First-principles data

crystal  space group  case  method  result
As2 Nb5 Si1  I4/mcm  (1 0 1) surface plane, d_slab = 11.4 Å  GGA-PBEsol  N(E) within ~0.2 eV of EF 0.604 states/eV per atom
HfPdZn4  P4/mmm  (110) surface, 10.6 Å film  LDA  N(E) within ~0.2 eV of EF 0.520 states/eV per atom
RuPdAs  F-43m  -  r²SCAN  N(E) within ~0.2 eV of EF 0.443 states/eV per atom; average band velocity magnitude at EF 6.528 10⁵ m/s
Ge2 Hf1 Rh3  P6_3/mmc  (10-10) surface plane, d_slab = 11.0 Å  r²SCAN  N(E) within ~0.2 eV of EF 0.369 states/eV per atom
Al2 Ir2 Ni1 Ru3  P4/mmm  (1 1 0) surface plane, d_slab = 9.6 Å  GGA-PBEsol  N(E) within ~0.2 eV of EF 0.899 states/eV per atom
Y2Nb2C3  C2/m  -  r2SCAN+D3(BJ)  N(E) within ~0.2 eV of EF 0.428 states/eV per atom
Mg1 Y2  P4/mmm  (1 1 0) surface plane, d_slab = 7.8 Å  WC  N(E) within ~0.2 eV of EF 1.642 states/eV per atom
Co2 Pd3  R-3m  (10-11) surface plane, d_slab = 9.2 Å  GGA-PBEsol  N(E) within ~0.2 eV of EF 1.324 states/eV per atom; near-EF spin polarization -45.61 %; largest atomic spin magnetic moment 1.984 μ_B